Simulation summary

formula  symmetry  system  observed  theory  remark  result
amorphous InGaZnO4  -  Ga atom (bonded to 4 O; 3.73 Å from the defect) at an O vacancy (charge 0; the missing O was bonded to 3 In and 1 Zn; nearest metals In at 1.7 Å, Zn at 1.7 Å, In at 2.3 Å, In at 2.6 Å and Ga at 3.6 Å)  -  HSE06 on r2SCAN geometries  such values missed their lab check; a learned potential made the glass  gallium-71 quadrupolar coupling C_Q 11.5 MHz
methyl-terminated amorphous SiO2 with residual OH (2.8 Si-CH3 and 1.4 OH per nm²), a model of SiOCH  -  bis(cyclopentadienyl)cobalt adsorbed on a full inhibitor layer of bis(dimethylamino)dimethylsilane (bound by SiMe2(NMe2)2 + H* → SiC4H12N* + C2H7N; 0.7 per nm²), 1.45 nm² cell, gas at 10 Pa  -  transition-state theory on HSE06-D3(BJ)//r2SCAN+rVV10  not checked against measurements; one patch of a glass that a learned potential made; the slab may have a lower form; with estimated vibrations  log10 θ_mol,eq (fractional, non-reactive) at 250 °C -6.5
proton dissociation step [TiO(C2H5NO2)(H2O)4]^2+ <=> [Ti(C2H5NO2)(OH)3(H2O)2]^+ + H^+ in water  -  ligand, in any protonation state: glycinate  -  PBE0-D3(BJ)/SMD//B3LYP-D4 with 12 explicit outer waters  the same calculation in ωB97M-V/SMD missed its lab check; the method's mean absolute error on like measurements is 2.2 log units  pKa value at 25 °C 2.9
hexagonal AlSiSr  P-6m2, No. 187  r2SCAN structure  -  PBEsol + Boltzmann transport with a constant mean free path  the same calculation in r2SCAN missed its lab check; the mean Hall coefficient's sign depends on the scattering that is assumed  normal Hall coefficient at 295 K (low field along a, negative for n-type conduction) -0.533 ×10⁻¹⁰ m³/C; low-field ordinary RH (295 K, H ∥ c) -1.76 ×10⁻¹⁰ m³/C; directional mean of the ordinary Hall coefficient for ωcτ ≪ 1 at 295 K (RH < 0 for electrons) -0.944 ×10⁻¹⁰ m³/C
gas-phase reaction Al(OiPr)3 → AlH(OiPr)2 + Me2CO  -  -  -  PBE0-D3(BJ)  not checked against measurements  reaction enthalpy at 298 K 177.8 kJ mol⁻¹; reaction entropy at 298 K and 1 bar 202 J/(mol K)
diamond cubic silicon  Fd-3m, No. 227  point defect Ba_{Si}  Si (Fd-3m): defect level below the conduction band = 0.32 eV (for Ba, donor), defect level above the valence band = 0.5 eV (for Ba, acceptor)  HSE  not converged with the cell's size  (+/0) level relative to the valence band maximum 0.45 eV; (+/0) level's depth below the conduction band minimum 0.69 eV; (0/-) level relative to the valence band maximum 0.79 eV; (0/-) level's depth below the conduction band minimum 0.35 eV
gas-phase dissociation TaMe3 → TaMe2 + CH3  -  -  -  CCSD(T)//ωB97X-D3(BJ)  not checked against measurements; a ground state's spin is unsure; spin-contaminated  bond cleavage energy at 0 K 3.10 eV
the gas-phase protolysis Ir(MeCp)(cod) + HCOOH → Ir(HCOO)(cod) + MeCpH  -  MeCpH: 1-methylcyclopentadiene, cod: 1,5-cyclooctadiene  -  r2SCAN-D4//ωB97X-D3(BJ)  the same calculation in ωB97M-V missed its lab check on transition metals' reaction enthalpies  enthalpy of reaction at 298 K 72.3 kJ mol⁻¹